LDA predicts that a neutral F interstitial in trigonal indium gallium aluminum antimonide (InGaAlSb3) in P3m1 (36-atom supercell, elemental reference states) (remark: doubtful: it includes the strain energy of another functional's geometry) has a formation enthalpy of -3.45 eV. PBEsol predicts that trigonal intermetallic CoAuIn3 in P3m1 (remark: without LO-TO splitting) has a maximum zone-center phonon frequency (no LO-TO splitting) of 188 cm-1.